Simulation summary

When a single Zn adatom on bare GaAs(110) is calculated with transition-state theory on r2SCAN+rVV10 (remark: this method missed its lab check on barriers; a lower route may have been missed), the single-path hopping rate in the second most favourable direction at 25 °C is 0.064 s⁻¹, the single-path hopping rate in the second most favourable direction at 100 °C is 55 s⁻¹, the single-path hopping rate in the second most favourable direction at 250 °C is 120000 s⁻¹ and the single-path hopping rate in the second most favourable direction at 400 °C is 8.9e+06 s⁻¹.

We ran transition-state theory on HSE06//r2SCAN+rVV10 with r2SCAN+rVV10's prefactor on a Zr adatom on bare AlN(101̄0) (remark: the same calculation in r2SCAN+rVV10 missed its lab check on barriers; assumes that the spin changes freely along the path) and found that its single-path hopping rate in the second most favourable direction at 25 °C is 4.4e-35 s⁻¹, its single-path hopping rate in the second most favourable direction at 100 °C is 1.6e-25 s⁻¹, its single-path hopping rate in the second most favourable direction at 250 °C is 1.3e-14 s⁻¹ and its single-path hopping rate in the second most favourable direction at 400 °C is 1.4e-08 s⁻¹.

We ran transition-state theory on RPBE with r2SCAN+rVV10's prefactor on a single Nb adatom on clean NiSi(010) (Pnma setting with b as the shortest axis) (remark: the same calculation in r2SCAN+rVV10 missed its lab check on barriers; probably depends on the cell's size; the thin slab distorts; the surface is metastable, as it has a lower form) and found that its single-path hopping rate in the second most favourable direction at 25 °C is 2.2e-33 s⁻¹, its single-path hopping rate in the second most favourable direction at 100 °C is 3.2e-24 s⁻¹, its single-path hopping rate in the second most favourable direction at 250 °C is 9.1e-14 s⁻¹ and its single-path hopping rate in the second most favourable direction at 400 °C is 5.7e-08 s⁻¹.

We ran transition-state theory on r2SCAN+rVV10 on a Nb adatom on W(100) (remark: this method missed its lab check on barriers; the slab's magnetism may be an artefact) and found that its single-path hopping rate in the second most favourable direction at 25 °C is 3.2e-25 s⁻¹, its single-path hopping rate in the second most favourable direction at 100 °C is 9.4e-18 s⁻¹, its single-path hopping rate in the second most favourable direction at 250 °C is 3.1e-09 s⁻¹ and its single-path hopping rate in the second most favourable direction at 400 °C is 0.00016 s⁻¹.

When one Sb atom adsorbed on clean p(2×2)-reconstructed Si(100) with asymmetric dimers is calculated with transition-state theory on rev-vdW-DF2 with r2SCAN+rVV10's prefactor (remark: the same calculation in r2SCAN+rVV10 missed its lab check on barriers; the search for paths was incomplete; the adatom is metastable, as it's lower once it enters or rearranges the surface; probably depends on the cell's size), the single-path hopping rate in the second most favourable direction at 25 °C is 0.0037 s⁻¹, the single-path hopping rate in the second most favourable direction at 100 °C is 3.1 s⁻¹, the single-path hopping rate in the second most favourable direction at 250 °C is 6500 s⁻¹ and the single-path hopping rate in the second most favourable direction at 400 °C is 450000 s⁻¹.